Si, point defect Re_Si, charge 0, spin 1/2, about D2d symmetry, nucleus: Si with 4 Si at 2.35 to 2.36 Å, 4.51 Å from the atom with the most spin, mean of 8 alike / HSE06 hybrid DFT (remark: a mean over unlike nuclei or directions) / local spin population from Voronoi analysis 0.000 electrons